Compound; Space group; Method; Result
monoclinic Ca3 Mg1 Rh1; #12; r2SCAN; "plasma frequency 3.35 eV; rms Fermi velocity 4.75 ×10⁵ m/s; resistivity times mean free path 22.3 ×10⁻¹⁶ Ω m²; lowest plasma frequency 2.85 eV; highest plasma frequency 3.67 eV; resistivity times mean free path along best axis 19.1 ×10⁻¹⁶ Ω m²"
tetragonal Cu2 F6 Ge1; #136; r2SCAN; states at the Fermi level 0.069 per eV per atom
orthorhombic Ni1 P2 Ru3; #26; r2SCAN; "absorption of a small sphere in water (400 to 700 nm) 12 μm²/μm³; absorption of a small sphere in water (700 to 1350 nm) 4.8 μm²/μm³"
tetragonal Al1 Ba1 Mg1 Si2; #119; r2SCAN; bulk modulus 54 GPa
cubic P1 S3 Zr3; #214; r2SCAN; "bulk over shear modulus 1.42; longitudinal sound speed 5.94 km/s; transverse sound speed 3.57 km/s; mean sound speed 3.95 km/s; Debye temperature 432 K; minimum lattice thermal conductivity 0.98 W/(m K)"
ScHfGaGe3; Amm2; r2SCAN; "quadrupole coupling size (Hf) 231 MHz; highest NQR line (Hf) 49.5 MHz; field gradient Vzz (Ga) -4.75 ×10²¹ V/m²; field gradient's asymmetry (Ga) 0.37; quadrupole coupling size (Ga) 19.6 MHz; highest NQR line (Ga) 10.0 MHz"
Ni3PtGa4; R3; r2SCAN; elastic constant (C15) 2.0 GPa
hexagonal In1 Sb3 Zr5; #193; r2SCAN; states at the Fermi level 0.39 per eV per atom